Calculated properties

At the PET-MAD-S 1.6 (machine-learned potential) level, Al₂Cu₂Pd₂TiTa (P-4m2, tetragonal) shows a cell volume per atom of 14 Å^3/atom.